Calculated properties

| compound | space group | system | method | remark | result |
|---|---|---|---|---|---|
| face-centered cubic Tl | - | r2SCAN-optimized geometry | r2SCAN + spin-orbit coupling + Boltzmann transport with a constant relaxation time | the same calculation in r2SCAN missed its lab check on Hall coefficients for a constant mean free path; the lattice has imaginary phonons at 295 K in one or more functionals | ordinary low-field Hall coefficient RH at 295 K (negative for electrons) -0.200 ×10⁻¹⁰ m³/C |
| Y1 Zn3 | Pnma | after r2SCAN structural relaxation, unit cell with b < a < c | LAK + Boltzmann transport with a constant relaxation time | the same calculation in r2SCAN missed its lab check on Hall coefficients for a constant mean free path | low-field Hall coefficient R0 for H ∥ a at T = 295 K 5.70 ×10⁻¹⁰ m³/C; low-field Hall coefficient R0 for H ∥ b at T = 295 K 0.868 ×10⁻¹⁰ m³/C; low-field ordinary RH (295 K, H ∥ c) 4.74 ×10⁻¹⁰ m³/C; directionally averaged low-field Hall coefficient R0 at T = 295 K 3.77 ×10⁻¹⁰ m³/C |
| P2 Zr1 | Pnma | after r2SCAN structural relaxation, unit cell with b < a < c | PBEsol + Boltzmann transport with a constant mean free path | the same calculation in r2SCAN missed its lab check; the mean Hall coefficient's sign depends on the scattering that is assumed; so anisotropic that a polycrystal's value can lie far from the mean | low-field Hall coefficient R0 for H ∥ a at T = 295 K 22.8 ×10⁻¹⁰ m³/C; low-field Hall coefficient R0 for H ∥ b at T = 295 K -45.6 ×10⁻¹⁰ m³/C; low-field ordinary RH (295 K, H ∥ c) -2.52 ×10⁻¹⁰ m³/C; directionally averaged low-field Hall coefficient R0 at T = 295 K -8.45 ×10⁻¹⁰ m³/C |
| Ga1 K1 | Pnma | r2SCAN-optimized geometry with lattice parameters b < c < a | PBEsol + Boltzmann transport with a constant mean free path | the same calculation in r2SCAN missed its lab check; the mean Hall coefficient's sign depends on the scattering that is assumed; may not be converged; so anisotropic that a polycrystal's value can lie far from the mean | low-field Hall coefficient R0 for H ∥ a at T = 295 K 4.10 ×10⁻¹⁰ m³/C; low-field Hall coefficient R0 for H ∥ b at T = 295 K -181 ×10⁻¹⁰ m³/C; low-field ordinary RH (295 K, H ∥ c) 17.3 ×10⁻¹⁰ m³/C; directionally averaged low-field Hall coefficient R0 at T = 295 K -53.2 ×10⁻¹⁰ m³/C |
| D024 HfPt3 | P63/mmc | r2SCAN structure | r2SCAN + Boltzmann transport with a constant mean free path | this method missed its lab check; a component's sign depends on the scattering that is assumed; the bands' parts of the mean Hall coefficient nearly cancel, so unequal scattering could change even its sign | low-field Hall coefficient R0 for H ∥ a at T = 295 K -13.9 ×10⁻¹⁰ m³/C; low-field ordinary RH (295 K, H ∥ c) 49.0 ×10⁻¹⁰ m³/C; directionally averaged low-field Hall coefficient R0 at T = 295 K 7.05 ×10⁻¹⁰ m³/C |
| Ca5 Ir1 | Pnma | structure optimized with r2SCAN, axes chosen so that b > a > c | HSE06 + Boltzmann transport with a constant relaxation time | the same calculation in r2SCAN missed its lab check on Hall coefficients for a constant mean free path | low-field Hall coefficient R0 for H ∥ a at T = 295 K -12.1 ×10⁻¹⁰ m³/C; low-field Hall coefficient R0 for H ∥ b at T = 295 K -4.08 ×10⁻¹⁰ m³/C; low-field ordinary RH (295 K, H ∥ c) -8.12 ×10⁻¹⁰ m³/C; directionally averaged low-field Hall coefficient R0 at T = 295 K -8.11 ×10⁻¹⁰ m³/C |
| B3 C2 Nb4 | Cmcm | structure optimized with r2SCAN, axes chosen so that b > a > c | r2SCAN + spin-orbit coupling + Boltzmann transport with a constant relaxation time | the same calculation in r2SCAN missed its lab check on Hall coefficients for a constant mean free path; so anisotropic that a polycrystal's value can lie far from the mean | low-field Hall coefficient R0 for H ∥ a at T = 295 K -2.22 ×10⁻¹⁰ m³/C; low-field Hall coefficient R0 for H ∥ b at T = 295 K -5.92 ×10⁻¹⁰ m³/C; low-field ordinary RH (295 K, H ∥ c) -2.46 ×10⁻¹⁰ m³/C; directionally averaged low-field Hall coefficient R0 at T = 295 K -3.53 ×10⁻¹⁰ m³/C |
| Mg3 Ru2 | P4132 | r2SCAN-optimized geometry | LAK + Boltzmann transport with a constant mean free path | the same calculation in r2SCAN missed its lab check; the mean Hall coefficient's sign depends on the scattering that is assumed | ordinary low-field Hall coefficient RH at 295 K (negative for electrons) 1.91 ×10⁻¹⁰ m³/C |
| In1 Ru1 Sc2 | P4/mmm | r2SCAN-optimized geometry | r2SCAN + spin-orbit coupling + Boltzmann transport with a constant relaxation time | the same calculation in r2SCAN missed its lab check on Hall coefficients for a constant mean free path | low-field Hall coefficient R0 for H ∥ a at T = 295 K 2.60 ×10⁻¹⁰ m³/C; low-field ordinary RH (295 K, H ∥ c) 5.92 ×10⁻¹⁰ m³/C; directionally averaged low-field Hall coefficient R0 at T = 295 K 3.71 ×10⁻¹⁰ m³/C |
| H4 Hf1 V2 | I41/a | r2SCAN-optimized geometry | HSE06 + Boltzmann transport with a constant relaxation time | the same calculation in r2SCAN missed its lab check on Hall coefficients for a constant mean free path | low-field Hall coefficient R0 for H ∥ a at T = 295 K -0.870 ×10⁻¹⁰ m³/C; low-field ordinary RH (295 K, H ∥ c) -1.83 ×10⁻¹⁰ m³/C; directionally averaged low-field Hall coefficient R0 at T = 295 K -1.19 ×10⁻¹⁰ m³/C |
| Cd1 Co1 La4 | F-43m | r2SCAN-optimized geometry | PBEsol + Boltzmann transport with a constant relaxation time | the same calculation in r2SCAN missed its lab check on Hall coefficients for a constant mean free path | ordinary low-field Hall coefficient RH at 295 K (negative for electrons) -13.3 ×10⁻¹⁰ m³/C |
| Ba1 Ge2 Ru2 | Fddd | crystal structure from r²SCAN, cell edges a, b, c in order of increasing length | HSE06 + Boltzmann transport with a constant relaxation time | the same calculation in r2SCAN missed its lab check on Hall coefficients for a constant mean free path; the mean Hall coefficient's sign depends on the scattering that is assumed; so anisotropic that a polycrystal's value can lie far from the mean | low-field Hall coefficient R0 for H ∥ a at T = 295 K 12.5 ×10⁻¹⁰ m³/C; low-field Hall coefficient R0 for H ∥ b at T = 295 K -2.32 ×10⁻¹⁰ m³/C; low-field ordinary RH (295 K, H ∥ c) -74.4 ×10⁻¹⁰ m³/C; directionally averaged low-field Hall coefficient R0 at T = 295 K -21.4 ×10⁻¹⁰ m³/C |
| Au2 In1 Lu2 | P4/mbm | r2SCAN-optimized geometry | r2SCAN + Boltzmann transport with a constant mean free path | this method missed its lab check; the bands' parts of the mean Hall coefficient nearly cancel, so unequal scattering could change even its sign; so anisotropic that a polycrystal's value can lie far from the mean | low-field Hall coefficient R0 for H ∥ a at T = 295 K 2.51 ×10⁻¹⁰ m³/C; low-field ordinary RH (295 K, H ∥ c) -2.74 ×10⁻¹⁰ m³/C; directionally averaged low-field Hall coefficient R0 at T = 295 K 0.761 ×10⁻¹⁰ m³/C |
| Re1 Si1 Ta1 | Ima2 | structure optimized with r2SCAN, axes chosen so that b > a > c | PBEsol + Boltzmann transport with a constant relaxation time | the same calculation in r2SCAN missed its lab check on Hall coefficients for a constant mean free path | low-field Hall coefficient R0 for H ∥ a at T = 295 K 10.4 ×10⁻¹⁰ m³/C; low-field Hall coefficient R0 for H ∥ b at T = 295 K -13.1 ×10⁻¹⁰ m³/C; low-field ordinary RH (295 K, H ∥ c) 2.10 ×10⁻¹⁰ m³/C; directionally averaged low-field Hall coefficient R0 at T = 295 K -0.217 ×10⁻¹⁰ m³/C |
| LaIr2Si2 | I4/mmm | r2SCAN structure | r2SCAN + Boltzmann transport with a constant relaxation time | this method missed its lab check on Hall coefficients for a constant mean free path; so anisotropic that a polycrystal's value can lie far from the mean | low-field Hall coefficient R0 for H ∥ a at T = 295 K 4.86 ×10⁻¹⁰ m³/C; low-field ordinary RH (295 K, H ∥ c) 3.55 ×10⁻¹⁰ m³/C; directionally averaged low-field Hall coefficient R0 at T = 295 K 4.43 ×10⁻¹⁰ m³/C |
| K | Fm-3m | - | r2SCAN + Boltzmann transport with electron-phonon scattering | this method missed its lab check on Hall coefficients for a constant mean free path | ordinary low-field Hall coefficient RH at 295 K (negative for electrons) -4.80 ×10⁻¹⁰ m³/C; 295 K carrier Hall mobility (phonon scattering only) 150 cm2/V·s |